Calculated properties

Compound	Space group	System	Functional	Remark	Result
hexagonal RuTiSc	P-62m	-	r2SCAN+rVV10	-	formation energy -0.41 eV per atom
Ca2ScRuO6	C2/m	-	r²SCAN	-	net magnetic moment 0.30 μB per atom
Cu2HgGeSeTe3	Cm	+2.4% biaxial strain in the (001) plane	SCAN+rVV10	-	density of states within about 0.2 eV of the Fermi level 0.074 states/eV per atom
BaSrIrO4	I4mm	-	PBEsol	doubtful	energy relative to the Cmcm order -9.262 meV/atom
orthorhombic SnSi4C3Ge2	Imm2	(100) plane strained biaxially by +1%	r2SCAN+rVV10	-	volume 16.2 Å³ per atom
rhombohedral IrMg3O6	R-3	(0001)-plane biaxial strain: +2%, cell clamped out of plane	OFR2	-	reflectance at 589 nm 31.14 %; refractive index at 589 nm 1.379; extinction coefficient at 589 nm 1.533; refractive index at 193 nm 1.737; extinction coefficient at 193 nm 1.296
TiNbCo3Al3	Pmm2	-	PET-OMat-S (machine-learned potential)	-	volume 13.8 Å³ per atom
hexagonal RuAlMo4N2	P-6m2	-	SCAN	-	density of states within about 0.2 eV of the Fermi level 0.611 states/eV per atom
PbGa2	I4/mmm	-	PET-OMat-S (machine-learned potential)	-	formation energy 0.06 eV per atom
trigonal WSeTe	P3m1	constrained to the PtSeTe lattice	rev-vdW-DF2	-	mean distance to the nearest neighbour 2.667 Å; mean distance from the W site to its 6 nearest neighbours 2.678 Å
monoclinic Ga4InCu2	C2/m	(100)-plane biaxial strain: +3%, cell clamped out of plane	SOGGA	doubtful	energy relative to the unstrained cell 13.96 meV/atom
monoclinic Cr3WP6Sb2	Cm	-	PBEsol+DMFT	-	largest lasting moment of a d shell in the paramagnet 0.368 μB; largest instantaneous moment of a d shell 1.940 μB; mass enhancement of the quasiparticles 1.293
PdNiPtSi2	Pmc21	-1.2% biaxial strain in the (100) plane	rev-vdW-DF2	-	density of states within about 0.2 eV of the Fermi level 0.146 states/eV per atom
tetragonal Pd3MoSi2	P4/mmm	-	r2SCAN-L	-	formation energy -0.05 eV per atom
Cs2PbF2Cl4	I4/mmm	-	optB86b-vdW	-	calculated band gap 1.99 eV
rhombohedral Al4B3Sb3As4	R3m	-	PET-MAD-S 1.6 (machine-learned potential)	-	volume 21.1 Å³ per atom